DFT results

Q: What does PBEsol give for silicon dioxide (SiO2) in P-4?
A: The highest longitudinal piezoelectric stress constant is 0.02 C m⁻², the maximum longitudinal piezoelectric coefficient d33 is 0.8 pC/N, the maximum shear piezoelectric coefficient is 2.5 pC/N, the hydrostatic piezoelectric coefficient dh is 0.0 pC/N, the highest piezoelectric coupling k² for thickness-longitudinal vibration is 0.1 % and the highest piezoelectric coupling k² for thickness-shear vibration is 0.1 %.

Q: What does r²SCAN give for BaZn2Ga2N4 in P4_2/m?
A: The ρ is 6.53 g/cm³, the energy above the convex hull of competing phases is 47 meV per atom and the cohesion energy is 3.80 eV atom⁻¹.